When Al2Te2ClBr (space group Cm) is calculated with r2SCAN+D3(BJ), the a-axis lattice constant is 15.09 Å, the unit-cell parameter b is 4.057 Å and the unit cell dimension c is 6.306 Å. We ran DFT-r2SCAN on Sn_In (next to 1 In and 3 S) in In3GaSeS3 (space group Pm) (site fraction 1/12) and found that its a-axis lattice constant is 4.639 Å, its unit-cell parameter b is 3.921 Å, its unit cell dimension c is 10.72 Å, its average of the 4 shortest interatomic distances from the doping site is 2.662 Å and its atomic volume change ΔΩ/Ω0 is -1.488 %. When Ag substituting for Mg in MgFePd6 (space group P4/mmm) (1 in 4) is calculated with DFT-PBEsol, the a-axis lattice constant is 3.869 Å, the unit cell dimension c is 7.714 Å, the average of the 12 shortest interatomic distances from the doping site is 2.777 Å and the atomic volume change ΔΩ/Ω0 is 0.124 %. We ran DFT-r2SCAN on Al substituting for Cd (site 1 of 3) in MgCd3Hg3S7 (space group P1) (1 in 6) and found that its a-axis lattice constant is 4.149 Å, its unit-cell parameter b is 9.271 Å, its unit cell dimension c is 10.10 Å, its average of the 4 shortest interatomic distances from the doping site is 2.293 Å and its atomic volume change ΔΩ/Ω0 is -0.684 %. We ran DFT-r2SCAN on Rh_Zn (site 2 of 3) in 6H-zinc sulphide (space group P6_3mc) (site fraction 1/18) and found that its a-axis lattice constant is 3.810 Å, its unit cell dimension c is 18.71 Å, its average of the 4 shortest interatomic distances from the doping site is 2.380 Å and its atomic volume change ΔΩ/Ω0 is 0.372 %. We ran DFT-HSE06 on RbAgO2 (space group Cmcm) and found that its a-axis lattice constant is 4.721 Å, its unit-cell parameter b is 12.41 Å, its unit cell dimension c is 5.906 Å, its density is 4.324 g cm⁻³, its ⟨dNN⟩ is 2.191 Å and its shortest interatomic distance d_min is 1.982 Å. We ran DFT-r2SCAN on Hf_Zn in chalcopyrite zinc tin phosphide (space group I-42d) (site fraction 1/8) and found that its a-axis lattice constant is 5.691 Å, its unit cell dimension c is 11.41 Å, its average of the 4 shortest interatomic distances from the doping site is 2.485 Å and its atomic volume change ΔΩ/Ω0 is 2.212 %. When Bi substituting for Sr in tetragonal SrTiO3 (space group I4/mcm) (1 in 8) is calculated with DFT-r2SCAN, the a-axis lattice constant is 5.513 Å, the unit cell dimension c is 7.874 Å, the average of the 12 shortest interatomic distances from the doping site is 2.727 Å and the atomic volume change ΔΩ/Ω0 is -0.077 %.